Calculated properties

Calculations on rhombohedral BaSrHf2O6 (R3, rhombohedral) (shear strain of +2.25% between the [0001] and [11-20] directions) with DFT-PBEsol (remark: without LO-TO splitting) yield a highest zone-center phonon frequency of 663 cm-1.

Calculations on orthorhombic La2Co4Sb3As (Amm2, orthorhombic) with DFT-PBEsol (remark: without LO-TO splitting) yield a highest zone-center phonon frequency of 274 cm-1.

With PET-MAD-S 1.6 (machine-learned potential), we obtain for hexagonal YAu2Ga3 (P6/mmm, hexagonal) (remark: without LO-TO splitting) a highest zone-center phonon frequency of 242 cm-1.

With DFT-PBEsol, we obtain for monoclinic ZrTiW4Mo6 (C2/m, monoclinic) (at the lattice parameters of ZrTiV4Mo6) (remark: without LO-TO splitting) a highest zone-center phonon frequency of 322 cm-1.